Computed values

BaBi2Ga2O7 (space group C2), at 300 K by DFT-r2SCAN => upper cut-off frequency enclosing 50% of the integrated spectral thermal conductivity κ(ω) for 100 nm grains 38 cm^-1, upper cut-off frequency enclosing 90% of the integrated spectral thermal conductivity κ(ω) for 100 nm grains 202 cm^-1
GaN (space group P42/mnm), at 600 K by DFT-r2SCAN => upper cut-off frequency enclosing 50% of the integrated spectral thermal conductivity κ(ω) for 100 nm grains 140 cm^-1, upper cut-off frequency enclosing 90% of the integrated spectral thermal conductivity κ(ω) for 100 nm grains 242 cm^-1
BaNiC2 (space group Amm2), at 300 K by DFT-r2SCAN => upper cut-off frequency enclosing 50% of the integrated spectral thermal conductivity κ(ω) for 100 nm grains 100 cm^-1, upper cut-off frequency enclosing 90% of the integrated spectral thermal conductivity κ(ω) for 100 nm grains 310 cm^-1
Cu2GaAlSe4 (space group I-4), at 300 K by DFT-r2SCAN => upper cut-off frequency enclosing 50% of the integrated spectral thermal conductivity κ(ω) for 100 nm grains 47 cm^-1, upper cut-off frequency enclosing 90% of the integrated spectral thermal conductivity κ(ω) for 100 nm grains 97 cm^-1